DFT results

atomic N adsorbed on bare CoSi2(111), ending in a Si-Co-Si trilayer, coverage of 0.91 × 10¹⁴ cm⁻²
functional: RPBE
remark: a bond of the surface opens
shortest bond from adsorbate N to surface Si: 1.81 Å